Calculated properties

We ran r2SCAN on BiHfNi [#216] and found that its density of electronic states g(E) within roughly 0.2 eV on either side of the Fermi level is 0.568 states/eV per atom and its average Fermi velocity is 5.131 10⁵ m/s.

We ran HSE06 on C2NV3 [#71] (+0.5% biaxial strain in the (001) plane) and found that its density of electronic states g(E) within roughly 0.2 eV on either side of the Fermi level is 0.426 states/eV per atom.